Computed values

Crystal  Space group  Case  Functional  Remark  Resistivity from phonons at 300 K (in the basal plane) [μΩ cm]  Resistivity from phonons at 300 K (along c) [μΩ cm]  Electron-phonon coupling constant λ  Electrons' mean free path at 300 K [nm]
hexagonal NbAuAl  P-6m2, #187  -  PBEsol  -  43.95  71.99  0.436  3.457
tetragonal La2PSe  P4/mmm, #123  using the La2AsSe cell parameters  PBEsol  -  19.80  19.92  0.245  10.27
Li2B  R-3m  on the lattice of Mg2B  r2SCAN  -  9.601  34.82  0.432  13.10
D022 VNi3  -  -  r2SCAN  -  13.92  12.91  0.188  9.763
Mo2IrNi  P4/mmm  -  r2SCAN  -  11.90  18.04  0.452  8.604
rhombohedral Sr2Ir3Au  R-3m, #166  -  PBEsol  doubtful  117.5  203.2  1.346  1.404
hexagonal PdB3  P-6m2, #187  -  PBEsol  -  34.75  8.453  0.691  5.578
trigonal Zn2Al  P-3m1, #164  -  PBEsol  -  4.822  7.696  0.414  15.10